Simulation summary

When the complex formed by N at a substitutional site and Sb at a substitutional site (NSi–SbSi) in diamond cubic silicon (q = 0, C3v) is calculated with PBEsol at r²SCAN's lattice, the N–Si separation averaged over 3 neighbours of the defect's nitrogen atom (64-site supercell, single-k-point sampling) is 1.840 angstrom.